Calculated properties

* loss of one H atom from adsorbed HN(CH3)2 to the Mo(110) surface, leaving N(CH3)2* and H*: rev-vdW-DF2 (remark: not checked against measurements) ΔE of reaction with adsorbates at infinite separation -0.75 eV